Relaxed structures from a DFT study of the fcc Cu(110) / fcc Rh(110) junction

They can include metastable forms and reference structures, such as a clean host or a free molecule. Learned potentials proposed many of the starting structures, and made any amorphous part.

The stack (Cu70Rh64, net moment 10.2 μB), relaxed in r2SCAN under constraints:
134
Lattice="7.5932 0 0 0 10.7384 0 0 0 33" pbc="T T F"
Cu 0 0 6.5
Cu 4.218 1.193 6.5
Cu 0.844 2.386 6.5
Cu 5.062 3.579 6.5
Cu 1.687 4.773 6.5
Cu 5.906 5.966 6.5
Cu 2.531 7.159 6.5
Cu 6.749 8.352 6.5
Cu 3.375 9.545 6.5
Cu 2.109 0.597 7.763
Cu 6.328 1.79 7.763
Cu 2.953 2.983 7.763
Cu 7.171 4.176 7.763
Cu 3.797 5.369 7.763
Cu 0.422 6.562 7.763
Cu 4.64 7.755 7.763
Cu 1.266 8.949 7.763
Cu 5.484 10.142 7.763
Cu 0 0 9.026
Cu 4.218 1.193 9.026
Cu 0.844 2.386 9.026
Cu 5.062 3.579 9.026
Cu 1.687 4.773 9.026
Cu 5.906 5.966 9.026
Cu 2.531 7.159 9.026
Cu 6.749 8.352 9.026
Cu 3.375 9.545 9.026
Cu 3.725 5.346 10.247
Cu 4.64 7.758 10.189
Cu 2.132 0.627 10.313
Cu 6.382 1.775 10.328
Cu 2.898 2.996 10.328
Cu 7.146 4.146 10.312
Cu 0.387 6.55 10.327
Cu 1.302 8.96 10.328
Cu 5.559 10.163 10.255
Cu 5.779 5.967 11.443
Cu 3.5 9.555 11.447
Cu 4.287 1.206 11.537
Cu 4.991 3.57 11.532
Cu 2.469 7.097 11.514
Cu 6.822 8.41 11.526
Cu 0.186 0.013 11.682
Cu 0.842 2.382 11.717
Cu 1.501 4.751 11.675
Cu 4.643 7.764 12.578
Cu 3.585 5.241 12.7
Cu 5.696 10.272 12.715
Cu 2.4 0.37 12.861
Cu 6.328 1.967 12.868
Cu 2.943 2.819 12.869
Cu 6.874 4.418 12.854
Cu 6.961 6.869 13.347
Cu 2.289 8.64 13.318
Cu 1.553 6.226 13.806
Cu 0.118 9.272 13.836
Cu 0.613 1.097 14.148
Cu 4.442 1.103 14.147
Cu 1.032 3.642 14.147
Cu 4.822 3.68 14.144
Cu 4.799 6.277 14.375
Cu 4.429 9.25 14.369
Cu 6.669 5.044 15.305
Cu 2.563 10.462 15.307
Cu 2.716 2.348 15.369
Cu 6.523 2.41 15.372
Cu 2.851 4.955 15.353
Cu 2.787 7.674 15.439
Cu 6.438 7.842 15.448
Cu 6.384 10.544 15.361
Rh 0.843 6.414 16.582
Rh 0.796 9.09 16.588
Rh 0.795 1.041 16.681
Rh 4.58 1.043 16.685
Rh 0.845 3.725 16.679
Rh 4.652 3.719 16.683
Rh 4.637 6.401 16.773
Rh 4.589 9.102 16.772
Rh 2.714 2.386 17.991
Rh 6.517 2.379 17.991
Rh 2.716 5.066 17.985
Rh 6.538 5.062 17.98
Rh 6.523 7.749 18.012
Rh 2.707 7.753 18.01
Rh 2.692 10.441 17.983
Rh 6.514 10.436 17.987
Rh 4.613 1.04 19.348
Rh 4.618 3.724 19.347
Rh 0.821 6.407 19.318
Rh 0.817 9.095 19.32
Rh 0.817 1.041 19.352
Rh 0.82 3.723 19.351
Rh 4.616 6.406 19.38
Rh 4.614 9.097 19.38
Rh 2.721 2.382 20.71
Rh 6.51 2.381 20.71
Rh 2.716 5.066 20.709
Rh 6.514 5.065 20.709
Rh 2.712 7.751 20.715
Rh 6.519 7.751 20.715
Rh 2.717 10.436 20.709
Rh 6.515 10.436 20.71
Rh 0.819 1.041 22.011
Rh 4.616 1.04 22.014
Rh 0.819 3.723 22.011
Rh 4.615 3.724 22.014
Rh 0.818 6.407 22.003
Rh 4.615 6.408 22.023
Rh 0.819 9.094 22.004
Rh 4.616 9.094 22.023
Rh 2.717 2.381 23.371
Rh 6.514 2.381 23.371
Rh 2.717 5.066 23.371
Rh 6.514 5.066 23.371
Rh 2.717 7.751 23.371
Rh 6.514 7.751 23.371
Rh 2.717 10.435 23.371
Rh 6.514 10.435 23.371
Rh 0.819 1.039 24.715
Rh 4.615 1.039 24.715
Rh 0.819 3.724 24.715
Rh 4.615 3.724 24.715
Rh 0.819 6.408 24.715
Rh 4.615 6.408 24.715
Rh 0.819 9.093 24.715
Rh 4.615 9.093 24.715
Rh 2.717 2.381 26.06
Rh 6.514 2.381 26.06
Rh 2.717 5.066 26.06
Rh 6.514 5.066 26.06
Rh 2.717 7.751 26.06
Rh 6.514 7.751 26.06
Rh 2.717 10.435 26.06
Rh 6.514 10.435 26.06

One of the parted halves (Cu70), relaxed in r2SCAN with the first 27 atoms held:
70
Lattice="7.5932 0 0 0 10.7384 0 0 0 33" pbc="T T F"
Cu 0 0 6.5
Cu 4.218 1.193 6.5
Cu 0.844 2.386 6.5
Cu 5.062 3.579 6.5
Cu 1.687 4.773 6.5
Cu 5.906 5.966 6.5
Cu 2.531 7.159 6.5
Cu 6.749 8.352 6.5
Cu 3.375 9.545 6.5
Cu 2.109 0.597 7.763
Cu 6.328 1.79 7.763
Cu 2.953 2.983 7.763
Cu 7.171 4.176 7.763
Cu 3.797 5.369 7.763
Cu 0.422 6.562 7.763
Cu 4.64 7.755 7.763
Cu 1.266 8.949 7.763
Cu 5.484 10.142 7.763
Cu 0 0 9.026
Cu 4.218 1.193 9.026
Cu 0.844 2.386 9.026
Cu 5.062 3.579 9.026
Cu 1.687 4.773 9.026
Cu 5.906 5.966 9.026
Cu 2.531 7.159 9.026
Cu 6.749 8.352 9.026
Cu 3.375 9.545 9.026
Cu 2.108 0.597 10.281
Cu 6.327 1.789 10.283
Cu 2.951 2.984 10.296
Cu 7.17 4.174 10.289
Cu 3.797 5.37 10.289
Cu 0.423 6.56 10.295
Cu 4.64 7.755 10.283
Cu 1.265 8.947 10.281
Cu 5.484 10.141 10.28
Cu 2.526 7.155 11.55
Cu 3.371 9.546 11.548
Cu 0.002 10.735 11.548
Cu 4.211 1.198 11.551
Cu 0.847 2.387 11.55
Cu 5.056 3.576 11.553
Cu 1.686 4.771 11.552
Cu 5.91 5.966 11.553
Cu 6.755 8.345 11.551
Cu 2.111 0.609 12.791
Cu 6.322 1.786 12.786
Cu 7.182 4.185 12.795
Cu 3.783 5.355 12.795
Cu 4.644 7.755 12.786
Cu 1.262 8.932 12.791
Cu 5.483 10.14 12.782
Cu 2.951 2.98 12.866
Cu 0.421 6.561 12.865
Cu 4.207 1.199 14.098
Cu 0.865 2.384 14.093
Cu 5.033 3.571 14.092
Cu 1.685 4.77 14.087
Cu 5.932 5.968 14.093
Cu 2.506 7.156 14.093
Cu 6.758 8.34 14.098
Cu 3.377 9.545 14.099
Cu 7.588 10.733 14.099
Cu 2.1 0.566 15.214
Cu 6.335 1.769 15.222
Cu 7.131 4.118 15.193
Cu 3.833 5.42 15.193
Cu 4.629 7.77 15.222
Cu 1.272 8.973 15.214
Cu 5.482 10.139 15.229

One of the parted halves (Rh64), relaxed in r2SCAN with the first 24 atoms held:
64
Lattice="7.5932 0 0 0 10.7384 0 0 0 33" pbc="T T F"
Rh 2.717 2.381 23.371
Rh 6.514 2.381 23.371
Rh 2.717 5.066 23.371
Rh 6.514 5.066 23.371
Rh 2.717 7.751 23.371
Rh 6.514 7.751 23.371
Rh 2.717 10.435 23.371
Rh 6.514 10.435 23.371
Rh 0.819 1.039 24.715
Rh 4.615 1.039 24.715
Rh 0.819 3.724 24.715
Rh 4.615 3.724 24.715
Rh 0.819 6.408 24.715
Rh 4.615 6.408 24.715
Rh 0.819 9.093 24.715
Rh 4.615 9.093 24.715
Rh 2.717 2.381 26.06
Rh 6.514 2.381 26.06
Rh 2.717 5.066 26.06
Rh 6.514 5.066 26.06
Rh 2.717 7.751 26.06
Rh 6.514 7.751 26.06
Rh 2.717 10.435 26.06
Rh 6.514 10.435 26.06
Rh 0.82 1.04 16.779
Rh 4.616 1.04 16.779
Rh 0.819 3.724 16.779
Rh 4.616 3.724 16.779
Rh 0.819 6.409 16.779
Rh 4.616 6.409 16.779
Rh 0.819 9.094 16.779
Rh 4.616 9.093 16.779
Rh 2.718 2.382 17.975
Rh 6.514 2.382 17.976
Rh 2.718 5.067 17.976
Rh 6.514 5.067 17.976
Rh 2.718 7.751 17.976
Rh 6.514 7.751 17.976
Rh 2.718 10.436 17.976
Rh 6.514 10.436 17.976
Rh 0.819 1.04 19.353
Rh 4.616 1.04 19.353
Rh 0.819 3.724 19.353
Rh 4.616 3.724 19.353
Rh 0.819 6.409 19.353
Rh 4.616 6.409 19.353
Rh 0.819 9.093 19.353
Rh 4.616 9.093 19.353
Rh 2.718 2.382 20.721
Rh 6.514 2.382 20.721
Rh 2.718 5.066 20.721
Rh 6.514 5.066 20.721
Rh 2.718 7.751 20.721
Rh 6.514 7.751 20.721
Rh 2.718 10.436 20.721
Rh 6.514 10.436 20.721
Rh 0.819 1.039 22.001
Rh 4.616 1.039 22.001
Rh 0.819 3.724 22.001
Rh 4.616 3.724 22.001
Rh 0.819 6.408 22.001
Rh 4.616 6.408 22.001
Rh 0.819 9.093 22.001
Rh 4.616 9.093 22.001

One of the parted halves (Rh64, net moment 0.8 μB), relaxed in r2SCAN with the first 24 atoms held:
64
Lattice="7.5932 0 0 0 10.7384 0 0 0 33" pbc="T T F"
Rh 2.717 2.381 23.371
Rh 6.514 2.381 23.371
Rh 2.717 5.066 23.371
Rh 6.514 5.066 23.371
Rh 2.717 7.751 23.371
Rh 6.514 7.751 23.371
Rh 2.717 10.435 23.371
Rh 6.514 10.435 23.371
Rh 0.819 1.039 24.715
Rh 4.615 1.039 24.715
Rh 0.819 3.724 24.715
Rh 4.615 3.724 24.715
Rh 0.819 6.408 24.715
Rh 4.615 6.408 24.715
Rh 0.819 9.093 24.715
Rh 4.615 9.093 24.715
Rh 2.717 2.381 26.06
Rh 6.514 2.381 26.06
Rh 2.717 5.066 26.06
Rh 6.514 5.066 26.06
Rh 2.717 7.751 26.06
Rh 6.514 7.751 26.06
Rh 2.717 10.435 26.06
Rh 6.514 10.435 26.06
Rh 0.819 1.039 16.768
Rh 4.615 1.039 16.768
Rh 0.819 3.723 16.768
Rh 4.615 3.723 16.767
Rh 0.819 6.408 16.768
Rh 4.615 6.408 16.768
Rh 0.819 9.093 16.768
Rh 4.615 9.093 16.768
Rh 2.717 2.381 17.964
Rh 6.514 2.381 17.964
Rh 2.717 5.066 17.964
Rh 6.514 5.066 17.964
Rh 2.717 7.75 17.964
Rh 6.514 7.75 17.964
Rh 2.717 10.435 17.964
Rh 6.514 10.435 17.964
Rh 0.819 1.039 19.357
Rh 4.615 1.039 19.357
Rh 0.819 3.723 19.357
Rh 4.615 3.723 19.357
Rh 0.819 6.408 19.357
Rh 4.615 6.408 19.357
Rh 0.819 9.093 19.357
Rh 4.615 9.093 19.357
Rh 2.717 2.381 20.717
Rh 6.514 2.381 20.717
Rh 2.717 5.066 20.717
Rh 6.514 5.066 20.717
Rh 2.717 7.75 20.717
Rh 6.514 7.75 20.717
Rh 2.717 10.435 20.717
Rh 6.514 10.435 20.717
Rh 0.819 1.039 22.002
Rh 4.615 1.039 22.002
Rh 0.819 3.724 22.002
Rh 4.615 3.724 22.002
Rh 0.819 6.408 22.002
Rh 4.615 6.408 22.002
Rh 0.819 9.093 22.002
Rh 4.615 9.093 22.002
